First-principles data

With PET-OMAD-S (machine-learned potential), we obtain for ordered Sn0.5Si0.5S2 [I-4, no. 82] a minimum optical phonon frequency ω_min at the Γ point (imaginary modes negative) of 85.55 cm^-1.
Calculations on orthorhombic perovskite rubidium niobate with DFT (PBEsol) yield a minimum optical phonon frequency ω_min at the Γ point (imaginary modes negative) of 29.63 cm^-1, a mean electronic dielectric constant ε_∞ of 5.382 and a n_avg (long-wavelength limit, mean over directions) of 2.320.
Calculations on BiSc3N4 [C2/m, no. 12] with DFT (PBEsol) yield a minimum optical phonon frequency ω_min at the Γ point (imaginary modes negative) of 99.48 cm^-1.
With PET-OMat-S (machine-learned potential), we obtain for ScBi2FeO6 [R3, no. 146] (-1.5% axial strain in the [0001] direction) (remark: not the ground state) a minimum optical phonon frequency ω_min at the Γ point (imaginary modes negative) of 82.45 cm^-1.